amorphous multicomponent oxide with In, Ga and Zn cations in a mole ratio of 4:1:1, O atom (bonded to 1 In, 1 Ga and 1 Zn; to 1 In, 1 Ga and 2 Zn without the defect; 3.29 Å from the defect) at an O vacancy holding one H (charge +1; as H on metal; the missing O was bonded to 3 In; nearest metals In at 2.1 Å, In at 2.3 Å, In at 2.5 Å, In at 3.1 Å and In at 3.2 Å); LAK on r2SCAN geometries (remark: such values missed their lab check; a learned potential made the glass); quadrupole coupling C_Q of ¹⁷O: -2.82 MHz
S-covered Al(100) at a coverage of 3.1 S atoms/nm², starting from the clean surface, removal of one surface atom as Al(g), in-plane supercell area: 1.27 nm2; RPBE//r2SCAN+rVV10 (remark: not checked against measurements; a rebuilt layer, which a real surface needn't reach; an upper bound); removal energy (at the easiest site found, with any ligands taken from the surface): 3.45 eV
the reaction COH* → CO* + H* on Si/Ti-terminated Ti5Si3(0001); RPBE//rev-vdW-DF2 (remark: not checked against measurements; the program warned about an electronic state); reaction energy (each species adsorbed separately): -1.91 eV
a-InGaO (In:Ga = 1:1), O atom (neighbours In at 2.09 Å (which has 6 O), In at 2.18 Å (5 O), In at 2.23 Å (6 O); 3.17 Å from the defect) at an O vacancy holding one H (charge -1; as H on metal; the missing O was bonded to 2 In and 1 Ga; nearest metals Ga at 1.9 Å, In at 2.3 Å, In at 2.5 Å, In at 3.6 Å and Ga at 3.7 Å); r2SCAN ΔSCF (remark: not checked against measurements; a learned potential made the glass; it may ionize in a larger cell; metals trap two of the electrons, and in HSE06 such forms are almost never as stable as charge +1; without the cell's charged background, about 0.2 eV higher per unit of positive charge); core-level O 1s binding-energy shift (relative to its element's mean in the defect-free film): -1.33 eV
the gas-phase ligand exchange ZrHCl3 + SiH4 → ZrH2Cl2 + SiH3Cl; r2SCAN-D4//ωB97X-D3(BJ) (remark: not checked against measurements); reaction enthalpy at 298 K: 131.8 kJ/mol
film of HfO$_{2}$ on SiO$_{2}$-covered Si(001), O vacancy (charge +1; spin moment 1 μB; 2.7 Å into the amorphous HfO2 from the SiO2/HfO2 interface nearest the channel's upper face; nearest its centre are Hf at 2.1 Å, Hf at 2.2 Å and O at 2.2 Å) in a stack; PBEsol on HSE06 geometries (remark: atoms' shifts narrowly missed their lab check; one small model of the interface); initial-state Hf 4f binding-energy shift caused by the defect (one atom 2.1 Å from the defect's centre): 0.26 eV; initial-state Hf 4f binding-energy shift caused by the defect (one atom 2.2 Å from the defect's centre): 0.32 eV; initial-state O 1s binding-energy shift caused by the defect (one atom 2.2 Å from the defect's centre): 0.66 eV; initial-state Hf 4f binding-energy shift caused by the defect (one atom 2.3 Å from the defect's centre): 0.09 eV; initial-state O 1s binding-energy shift caused by the defect (one atom 2.4 Å from the defect's centre): 0.36 eV; initial-state O 1s binding-energy shift caused by the defect (one atom 2.6 Å from the defect's centre): 0.30 eV
α-cristobalite SiO$_{2}$(101) surface with 4.9 NH$_{2}$/nm², band of the rock of CH3 bonded to C (mixed with the rock of CH3 bonded to N; rock of CH2 bonded to C and N; the highest in wavenumber of 3 such; one mode per cell) at the reacting site after the step N-H* + Hf(NEtMe)4 → N-Hf(NEtMe)3* + HNEtMe, slab model with a cell area of 1.6 nm²; rev-vdW-DF2 (remark: not checked against measurements; one of several forms of this termination; the product may have lower forms); infrared intensity (per cell, field normal to the surface): 12 km/mol
adsorbate-free ($\bar{1}$11) face of monoclinic-phase HfO$_{2}$, band of the antisymmetric Hf-O stretch of O bonded to four Hf (one mode per cell) at the reacting site after the step HfCl3* → HfCl2* + Cl* (earlier: HfCl4 dissociates at its bond to Cl), slab model with a cell area of 1.3 nm²; rev-vdW-DF2 (remark: not checked against measurements; the product may have lower forms; less sure, as it couples to atoms that were held); infrared intensity (per cell, field normal to the surface): 18 km/mol
adsorbate-free β-Ga$_{2}$O$_{3}$(010), C atom (in C4H10AlO; bonded to 3 H and C; 2.6 Å above the adsorbate-free surface's top heavy atom) of reacted AlMe2(OiPr) (split into C4H10AlO (on Ga and O) and CH3 (on Ga)), surface concentration Γ = 0.73 nm⁻²; PBEsol ΔSCF on r2SCAN+rVV10 geometries (remark: its lab check passed, but had no case like this; the surface is metastable, as it has a lower form; other products may be lower); core-level C 1s binding energy (from the vacuum level of the adsorbate-free surface, calibrated to one measured line): 290.30 eV
reaction Pt(CH3)3(Cp)* → Pt(CH3)3* + (Cp)* on Pt(111); harmonic transition-state theory on optB88-vdW//rev-vdW-DF2 (remark: the same calculation in rev-vdW-DF2 missed its lab check on barriers; only an estimate, as no saddle converged); log10 of the forward rate constant in s⁻¹ (200 °C): 7.0; log10 of the forward rate constant in s⁻¹ (300 °C): 8.1; log10 of the forward rate constant in s⁻¹ (400 °C): 8.8; log10 of the backward rate constant in s⁻¹ (300 °C, per site at unit coverages): -12.0; log10 of the reaction probability per collision from the gas (300 °C): 0.0
surface reaction SiHCl$_{3}$_ad → SiCl$_{3}$_ad + H_ad on Si-terminated Mo$_{3}$Si(110) in the presence of 11.8 coadsorbed N per nm², periodic surface cell of 1.35 square nanometres; rev-vdW-DF2 (remark: this method missed its lab check on clean surfaces' barriers; the surface itself rearranges; the layer rearranges into a lower form than its reference; the layer has a lower arrangement that the search missed; counts from the reactant's rearranged layer; may include a further rebuilding of the surface); activation barrier from the adsorbed reactant: 0.53 eV
adsorbate-free α-Al$_{2}$O$_{3}$(0001), band of the antisymmetric C-H stretch of CH3 bonded to Si (mixed with the antisymmetric C-H stretch of CH3 bonded to N; 4 modes per cell) at the reacting site after the step SiMe2(NMe2)2 → SiMe2(NMe2)* + NMe2*, slab model with a cell area of 1.4 nm²; PBEsol (remark: other bonds also changed, which the equation doesn't show; the product may have lower forms); mean length of the stretching bonds: 1.104 Å